According to PBEsol+DMFT, TlCdCrBr6 (space group P312, #149) (on the lattice of TlCdCrCl6) has a largest paramagnetic-state d-shell local moment at long times of 3.134 μ_B and a largest unscreened (instantaneous) d-shell local moment of 3.314 μ_B.
According to rev-vdW-DF2, ordered Hf0.5Zr0.5I2Cl (space group C2, #5) (-1% biaxial strain in the (001) plane) (remark: doubtful) has a density of states N(E) averaged over approximately EF ± 0.2 eV of 0.516 states/eV per atom.